Q: What does r²SCAN give for cubic NaSb2 (space group Fd-3m)?
A: The V/N is 30 Å3/atom.

Q: What does rev-vdW-DF2 give for orthorhombic ordered GeS0.5Se0.5 (space group Pmn21)?
A: The cell length a is 3.792 Å, the b-axis lattice constant is 10.83 Å, the lattice parameter c is 4.329 Å, the density is 4.787 g/cm^3 and the average nearest-neighbour interatomic distance is 2.512 Å.

Q: What does r2SCAN+D3(BJ) give for tetragonal GaAl3P2Sb2 (space group P-4m2)?
A: The compression modulus is 73 GPa.

Task: estimate the DFT-LDA result for cubic ordered Na0.75Li0.25Cl (space group P-43m).
Answer: me* 0.46 m_e